First-principles data

r2SCAN run on Eu3Dy2Si3 (Fmm2) (remark: 4f moments left out) finished: total magnetic moment per atom = 2.9 μB/atom
r2SCAN run on WZr2N4 (Pmmn, no. 59) finished: total magnetic moment per atom = 0.0 μB/atom
r2SCAN run on ZnRu2O5 (Cmcm) finished: total magnetic moment per atom = 0.0 μB/atom
r2SCAN+rVV10 run on SmBiMoO5 (P-1) (remark: 4f moments left out) finished: total magnetic moment per atom = 0.0 μB/atom
r2SCAN run on Hf2TaC2N (P3m1) finished: total magnetic moment per atom = 0.0 μB/atom
r2SCAN run on CrNb6O7 (R-3) finished: total magnetic moment per atom = 0.0 μB/atom
r2SCAN+U run on TiAu2Cu2O4 (P21, no. 4) finished: total magnetic moment per atom = 0.0 μB/atom
r2SCAN run on Ni4Pd5Cu (P4/mmm) (remark: the magnetic order is undecided) finished: total magnetic moment per atom = 0.4 μB/atom
r2SCAN run on Ga2MnV3N2 (P63/mmc, no. 194) finished: total magnetic moment per atom = 0.1 μB/atom
r2SCAN+U run on Ni2SiO4 (P63mc) finished: total magnetic moment per atom = 0.0 μB/atom
r2SCAN+rVV10 run on Sn2VO6B (P21/c, no. 14) finished: total magnetic moment per atom = 0.0 μB/atom
r2SCAN run on Rh2Si3Bi (R-3m, no. 166) finished: total magnetic moment per atom = 0.0 μB/atom
r2SCAN run on NaSbBrF3 (R-3, no. 148) finished: total magnetic moment per atom = 0.0 μB/atom
r2SCAN run on In13P11S3 (P3) finished: total magnetic moment per atom = 0.0 μB/atom
r2SCAN+rVV10 run on TiPtBiO6 (P21/c, no. 14) finished: total magnetic moment per atom = 0.0 μB/atom
r2SCAN run on Sr2BaO3 (P-3m1, no. 164) finished: total magnetic moment per atom = 0.0 μB/atom